Computed values

formula & space group & theory & result \\
\hline
Y$_5$In & Cm, monoclinic & r2SCAN & main component V$_{zz}$ of the EFG tensor at In 9.12 ×10²¹ V/m²; EFG asymmetry (In) 0.13; In quadrupolar coupling magnitude 170 MHz; highest nuclear quadrupole resonance frequency of indium 28.3 MHz \\
PdCuGa & C2/m, monoclinic & r2SCAN & main component V$_{zz}$ of the EFG tensor at Pd -3.96 ×10²¹ V/m²; EFG asymmetry (Pd) 0.79; Pd quadrupolar coupling magnitude 63.1 MHz; highest nuclear quadrupole resonance frequency of palladium 17.3 MHz; main component V$_{zz}$ of the EFG tensor at Cu -1.73 ×10²¹ V/m²; EFG asymmetry (Cu) 0.10 \\
V$_5$Cr$_4$Rh & P4/mmm, tetragonal & r2SCAN & main component V$_{zz}$ of the EFG tensor at Rh -3.89 ×10²¹ V/m²; EFG asymmetry (Rh) 0.00 \\
Y$_3$Au$_5$ & P$\bar{6}$2m, hexagonal & r2SCAN & main component V$_{zz}$ of the EFG tensor at Y 4.59 ×10²¹ V/m²; EFG asymmetry (Y) 0.05 \\
KSi$_2$BO$_6$ & P2$_1$2$_1$2$_1$, orthorhombic & r2SCAN & main component V$_{zz}$ of the EFG tensor at K -1.46 ×10²¹ V/m²; EFG asymmetry (K) 0.59; K quadrupolar coupling magnitude 2.14 MHz; highest nuclear quadrupole resonance frequency of potassium 1.13 MHz; main component V$_{zz}$ of the EFG tensor at B 0.095 ×10²¹ V/m²; EFG asymmetry (B) 0.68 \\
Fe2MoAl & P4/mmm & r2SCAN & main component V$_{zz}$ of the EFG tensor at Al -1.46 ×10²¹ V/m²; EFG asymmetry (Al) 0.08; Al quadrupolar coupling magnitude 5.17 MHz; highest nuclear quadrupole resonance frequency of aluminum 1.55 MHz \\
BiIn2TeO8 & Cmmm & r2SCAN & main component V$_{zz}$ of the EFG tensor at Bi -43.5 ×10²¹ V/m²; EFG asymmetry (Bi) 0.84; Bi quadrupolar coupling magnitude 444 MHz; highest nuclear quadrupole resonance frequency of bismuth 69.5 MHz; main component V$_{zz}$ of the EFG tensor at In -6.56 ×10²¹ V/m²; EFG asymmetry (In) 0.19 \\
Y$_4$Ag$_3$Al & Pmm2, orthorhombic & r2SCAN & main component V$_{zz}$ of the EFG tensor at Al 2.35 ×10²¹ V/m²; EFG asymmetry (Al) 0.17; Al quadrupolar coupling magnitude 8.33 MHz; highest nuclear quadrupole resonance frequency of aluminum 2.48 MHz \\
trigonal LaScCu2Ge2 & P-3m1 & r2SCAN & main component V$_{zz}$ of the EFG tensor at Ge 1.90 ×10²¹ V/m²; EFG asymmetry (Ge) 0.00; Ge quadrupolar coupling magnitude 8.99 MHz; highest nuclear quadrupole resonance frequency of germanium 1.50 MHz \\
Na2Mg2BiAs & P4mm & r²SCAN+rVV10 & main component V$_{zz}$ of the EFG tensor at Mg -0.34 ×10²¹ V/m²; EFG asymmetry (Mg) 0.56; Mg quadrupolar coupling magnitude 1.64 MHz; highest nuclear quadrupole resonance frequency of magnesium 0.468 MHz; main component V$_{zz}$ of the EFG tensor at Bi 18.4 ×10²¹ V/m²; EFG asymmetry (Bi) 0.00 \\
ScHf$_2$Zn$_3$ & P4/mmm, tetragonal & r2SCAN & main component V$_{zz}$ of the EFG tensor at Sc -1.34 ×10²¹ V/m²; EFG asymmetry (Sc) 0.00; Sc quadrupolar coupling magnitude 7.10 MHz; highest nuclear quadrupole resonance frequency of scandium 1.52 MHz; main component V$_{zz}$ of the EFG tensor at Hf 3.06 ×10²¹ V/m²; EFG asymmetry (Hf) 0.00 \\
KHfS$_2$F & P2$_1$/m, monoclinic & r2SCAN & main component V$_{zz}$ of the EFG tensor at K -0.91 ×10²¹ V/m²; EFG asymmetry (K) 0.42; K quadrupolar coupling magnitude 1.33 MHz; highest nuclear quadrupole resonance frequency of potassium 0.683 MHz; main component V$_{zz}$ of the EFG tensor at Hf -10.8 ×10²¹ V/m²; EFG asymmetry (Hf) 0.25 \\
Sr$_2$WO$_5$ & Cmcm, orthorhombic & r2SCAN & main component V$_{zz}$ of the EFG tensor at Sr -6.62 ×10²¹ V/m²; EFG asymmetry (Sr) 0.84; Sr quadrupolar coupling magnitude 48.8 MHz; highest nuclear quadrupole resonance frequency of strontium 7.65 MHz; main component V$_{zz}$ of the EFG tensor at W 37.9 ×10²¹ V/m²; EFG asymmetry (W) 0.22 \\
Y$_2$FeSi$_2$ & C2/m, monoclinic & r2SCAN & main component V$_{zz}$ of the EFG tensor at Fe -3.03 ×10²¹ V/m²; EFG asymmetry (Fe) 0.95 \\
Fr$_2$ZnSe$_2$ & Ibam, orthorhombic & r²SCAN+rVV10 & main component V$_{zz}$ of the EFG tensor at Se -12.7 ×10²¹ V/m²; EFG asymmetry (Se) 0.32 \\
LaCu$_5$In$_7$ & Imm2, orthorhombic & r2SCAN & main component V$_{zz}$ of the EFG tensor at La 1.72 ×10²¹ V/m²; EFG asymmetry (La) 0.24; La quadrupolar coupling magnitude 8.56 MHz; highest nuclear quadrupole resonance frequency of lanthanum 1.82 MHz \\
CaPd$_4$Ga$_2$Al & R$\bar{3}$m, rhombohedral & r2SCAN & main component V$_{zz}$ of the EFG tensor at Ca -1.33 ×10²¹ V/m²; EFG asymmetry (Ca) 0.00; Ca quadrupolar coupling magnitude 1.31 MHz; highest nuclear quadrupole resonance frequency of calcium 0.281 MHz; main component V$_{zz}$ of the EFG tensor at Ga 6.92 ×10²¹ V/m²; EFG asymmetry (Ga) 0.00 \\
C$_{15}$H$_{12}$AgF$_3$N$_4$O$_3$S & P$\bar{1}$, triclinic & r²SCAN+rVV10 & main component V$_{zz}$ of the EFG tensor at Ag -13.0 ×10²¹ V/m²; EFG asymmetry (Ag) 0.40; main component V$_{zz}$ of the EFG tensor at S -1.81 ×10²¹ V/m²; EFG asymmetry (S) 0.83; S quadrupolar coupling magnitude 3.04 MHz; highest nuclear quadrupole resonance frequency of sulfur 1.68 MHz \\
Ti$_2$WCo & P4/mmm, tetragonal & r2SCAN & main component V$_{zz}$ of the EFG tensor at Ti 1.04 ×10²¹ V/m²; EFG asymmetry (Ti) 0.00; Ti quadrupolar coupling magnitude 6.20 MHz; highest nuclear quadrupole resonance frequency of titanium 1.33 MHz; main component V$_{zz}$ of the EFG tensor at W 16.5 ×10²¹ V/m²; EFG asymmetry (W) 0.00 \\
MnIF & P21/c & r²SCAN+U+rVV10 & main component V$_{zz}$ of the EFG tensor at Mn -3.10 ×10²¹ V/m²; EFG asymmetry (Mn) 0.70; Mn quadrupolar coupling magnitude 24.8 MHz; highest nuclear quadrupole resonance frequency of manganese 6.88 MHz; main component V$_{zz}$ of the EFG tensor at I -6.80 ×10²¹ V/m²; EFG asymmetry (I) 0.81 \\
BaMgZnIn$_2$ & I$\bar{4}$m2, tetragonal & r2SCAN & main component V$_{zz}$ of the EFG tensor at Ba 4.77 ×10²¹ V/m²; EFG asymmetry (Ba) 0.00; Ba quadrupolar coupling magnitude 27.2 MHz; highest nuclear quadrupole resonance frequency of barium 13.6 MHz; main component V$_{zz}$ of the EFG tensor at Mg -0.74 ×10²¹ V/m²; EFG asymmetry (Mg) 0.00 \\
Cs$_2$SrCu$_2$Cl$_6$ & C2/m, monoclinic & r²SCAN+rVV10 & main component V$_{zz}$ of the EFG tensor at Cs 0.78 ×10²¹ V/m²; EFG asymmetry (Cs) 0.96; Cs quadrupolar coupling magnitude 0.065 MHz; highest nuclear quadrupole resonance frequency of cesium 0.012 MHz; main component V$_{zz}$ of the EFG tensor at Sr -2.12 ×10²¹ V/m²; EFG asymmetry (Sr) 0.49 \\
CsBaNbO$_4$ & P2$_1$/m, monoclinic & r²SCAN+rVV10 & main component V$_{zz}$ of the EFG tensor at Cs -3.45 ×10²¹ V/m²; EFG asymmetry (Cs) 0.57; Cs quadrupolar coupling magnitude 0.286 MHz; highest nuclear quadrupole resonance frequency of cesium 0.059 MHz; main component V$_{zz}$ of the EFG tensor at Ba 6.66 ×10²¹ V/m²; EFG asymmetry (Ba) 0.44 \\
GaTeBr & Cmc2$_1$, orthorhombic & r²SCAN+rVV10 & main component V$_{zz}$ of the EFG tensor at Br 38.5 ×10²¹ V/m²; EFG asymmetry (Br) 0.04; Br quadrupolar coupling magnitude 288 MHz; highest nuclear quadrupole resonance frequency of bromine 144 MHz \\